Formula  Symmetry  System  Functional  Remark  Computed bandgap [eV]
KSmTe2  R-3m, #166  -  DD-RSH-CAM  4f levels left out  2.23
palladous chloride  Immm, #71  -  DFT-HSE06  -  2.02
Zn3InGaS5  R3m, #160  start: r²SCAN  GW (G0W0 from r²SCAN)  -  1.52
Cd4Al6O12Se  I-43m, #217  -  DFT-HSE06  -  4.08